Computed values

[r²SCAN-D4//ωB97X-D3(BJ)] homogeneous gas-phase protolytic reaction between NbCl5 and H2O2 producing Nb(OOH)Cl4 and HCl (remark: the same calculation in ωB97M-V missed its lab check on activation energies): 298 K activation enthalpy for the singlet channel measured from the separated-reactant asymptote = -2.7 kJ/mol
[ωB97M-V//PBE0-D3(BJ)] gas-phase reaction Al(N(CH3)2)Br2 → AlHBr2 + CH3NCH2 (remark: this method missed its lab check on main-group barriers; the saddle lies below the separated products): enthalpy barrier at 298 K for one step = 164.8 kJ/mol
[PBE0-D3(BJ)] the gas-phase reaction Co(acac)3 + NH3 → Co(NH2)(acac)2 + Hacac, acac: acetylacetonato (remark: not checked against measurements; the products need a change of spin; a lower saddle may have been missed; the barrier from the reactants' complex may be much higher): enthalpy of activation, ΔH‡, at T = 298 K for a single step, with separated reactants as the zero of enthalpy = 112.0 kJ/mol, activation entropy at 298 K and 1 bar for a single step, relative to separated reactants = -138 J/(mol K)
[PBE0-D3(BJ)//ωB97M-V] the gas-phase reaction B(nPr)3 → BH(nPr)2 + propene (remark: the same calculation in ωB97M-V missed its lab check; the saddle lies below the separated products): one-step enthalpic barrier at 298 K = 115.8 kJ/mol
[ωB97M-V//ωB97X-D3(BJ)] the gas-phase protolysis SiH2Cl2 + HI → SiH2ClI + HCl (remark: this method missed its lab check on activation energies): 298 K activation enthalpy for the singlet channel measured from the separated-reactant asymptote = 152.9 kJ/mol
[r²SCAN-D4//PBE0-D3(BJ)] gas-phase reaction AlCl2(NHtBu) → AlCl2(NH2) + Me2C=CH2 (remark: not checked against measurements): one-step enthalpic barrier at 298 K = 272.3 kJ/mol
[PBE0-D3(BJ)] the gas-phase reaction InCl2(O2CH) → InHCl2 + CO2 (remark: not checked against measurements): one-step enthalpic barrier at 298 K = 147.7 kJ/mol, one-step activation entropy at 298 K and 1 bar = 7 J/(mol K)
[ωB97M-V//PBE0-D3(BJ)] gas-phase reaction SiH2(NMe2)2 + HF → SiHF(NMe2)2 + H2 (remark: not checked against measurements; the barrier from the reactants' complex may be much higher): enthalpy of activation, ΔH‡, at T = 298 K for a single step, with separated reactants as the zero of enthalpy = 95.5 kJ/mol, Gibbs free energy of activation at 298 K and 1 bar (one step, relative to separated reactants) = 140 kJ/mol, Gibbs free energy of activation at 500 K and 1 bar (one step, relative to separated reactants) = 172 kJ/mol, Gibbs free energy of activation at 700 K and 1 bar (one step, relative to separated reactants) = 204 kJ/mol
[CCSD(T)//ωB97X-D3(BJ)] the gas-phase silylation ScBr3 + Si2H6 → Sc(SiH3)Br2 + SiH3Br (remark: not checked against measurements; the saddle lies below the separated products; its basis overbinds saddles with such heavy atoms, so the barrier is probably too low): 298 K activation enthalpy for the singlet channel measured from the separated-reactant asymptote = 95.2 kJ/mol
[CCSD(T)//ωB97X-D3(BJ)] vapor-phase ligand metathesis of MoO2I2 with SiH2Cl2 giving MoH(O)2I and SiHCl2I (remark: not checked against measurements; its basis overbinds saddles with such heavy atoms, so the barrier is probably too low): 298 K activation enthalpy for the singlet channel measured from the separated-reactant asymptote = 109.2 kJ/mol
[r²SCAN-D4//ωB97X-D3(BJ)] vapor-phase ligand metathesis of SiBr4 with SiH2Cl2 giving SiBr3Cl and SiH2BrCl (remark: not checked against measurements): 298 K activation enthalpy for the singlet channel measured from the separated-reactant asymptote = 179.1 kJ/mol
[r²SCAN-D4//PBE0-D3(BJ)] the gas-phase reaction Ge(OMe)4 + H2S → Ge(OMe)3(SH) + MeOH (remark: not checked against measurements; the barrier from the reactants' complex may be much higher): enthalpy of activation, ΔH‡, at T = 298 K for a single step, with separated reactants as the zero of enthalpy = 49.8 kJ/mol
[optB88-vdW//PBE0-D3(BJ)] the gas-phase reaction Al(CH3)2Cp → Al(CH2)Cp + CH4 (remark: the same calculation in ωB97M-V missed its lab check on main-group barriers): enthalpy barrier at 298 K for one step = 283.7 kJ/mol
[PW6B95-D3(BJ)//ωB97X-D3(BJ)] gas-phase reaction HfCpCl3 + Si(NH2)4 → Hf(NHSi(NH2)3)Cl3 + CpH, second reactant: a molecular model of an amino group; surface modeled: silicon nitride (remark: not checked against measurements; another of the model's groups binds in the highest saddle, which may lie too low): 298 K activation enthalpy for the singlet channel measured from the separated-reactant asymptote = 51.7 kJ/mol
[CCSD(T)//ωB97X-D3(BJ)] gas-phase CH4 activation by Ru(CO)4 through oxidative addition to yield RuH(CH3)(CO)4 (remark: the same calculation in ωB97M-V missed its lab check on activation energies; its basis overbinds saddles with such heavy atoms, so the barrier is probably too low): 298 K activation enthalpy for the singlet channel measured from the separated-reactant asymptote = 51.6 kJ/mol
[r²SCAN-D4//ωB97X-D3(BJ)] gas-phase abstraction reaction of BBr3 with CH3 to give BBr2 and CH3Br (remark: the same calculation in ωB97M-V missed its lab check on activation energies; the saddle lies below the separated products): ΔH‡(298 K) relative to separated reactants on the doublet surface = 95.3 kJ/mol
[ωB97M-V//ωB97X-D3(BJ)] gas-phase reaction Hf(CH3O)3Cp + cyclo[CH2SiH2CH2SiH2] → Hf(CH2SiH2CH2SiH2OCH3)(CH3O)2Cp, second reactant: a molecular model of a carbosilane ring of two Si; surface modeled: a low-k organosilicate (remark: not checked against measurements): 298 K activation enthalpy for the singlet channel measured from the separated-reactant asymptote = 37.8 kJ/mol
[ωB97M(2)//PBE0-D3(BJ)] gas-phase reaction HfCp(NMe2)3 + HF → HfCpF(NMe2)2 + HNMe2 (remark: not checked against measurements; the reactants first form a complex; the barrier from the reactants' complex may be much higher): enthalpy of activation, ΔH‡, at T = 298 K for a single step, with separated reactants as the zero of enthalpy = -49.8 kJ/mol
[PBE0-D3(BJ)] gas-phase reaction SiH3Cl + NH3 → SiH2Cl(NH2) + H2 (remark: not checked against measurements; the barrier from the reactants' complex may be much higher): enthalpy of activation, ΔH‡, at T = 298 K for a single step, with separated reactants as the zero of enthalpy = 121.3 kJ/mol, activation entropy at 298 K and 1 bar for a single step, relative to separated reactants = -140 J/(mol K)
[PW6B95-D3(BJ)//ωB97X-D3(BJ)] gas-phase reaction Al(CH3)3 + Si(NH2)4 → Al(CH3)2(NH2) + Si(CH3)(NH2)3, second reactant: a molecular model of an amino group; surface modeled: silicon nitride (remark: not checked against measurements): 298 K activation enthalpy for the singlet channel measured from the separated-reactant asymptote = 23.4 kJ/mol
[PBE0-D3(BJ)] gas-phase reaction Al(C2H5)2(hfac) → AlH(C2H5)(hfac) + C2H4, hfac: hexafluoroacetylacetonate (remark: the same calculation in ωB97M-V missed its lab check on main-group barriers): enthalpy barrier at 298 K for one step = 208.9 kJ/mol, ΔS‡(298 K, 1 bar), single step = -5 J/(mol K)
[PBE0-D3(BJ)//ωB97X-D3(BJ)] gas-phase abstraction Hf(N(CH3)2)4 + H → Hf(CH3NCH2)(N(CH3)2)3 + H2 (remark: the same calculation in ωB97M-V missed its lab check on activation energies): ΔH‡(298 K) relative to separated reactants on the doublet surface = -5.0 kJ/mol
[PW6B95-D3(BJ)//ωB97X-D3(BJ)] gas-phase reaction CH3CH2SH + Si(OCH3)(OSiH3)3 → CH3OH + Si(OSiH3)3(SCH2CH3), second reactant: a molecular model of a methoxy group; surface modeled: silica (remark: not checked against measurements): 298 K activation enthalpy for the singlet channel measured from the separated-reactant asymptote = 114.1 kJ/mol
[ωB97M(2)//PBE0-D3(BJ)] gas-phase reaction InH3 + H2S → InH2(SH) + H2 (remark: not checked against measurements; the barrier from the reactants' complex may be much higher): enthalpy of activation, ΔH‡, at T = 298 K for a single step, with separated reactants as the zero of enthalpy = 37.7 kJ/mol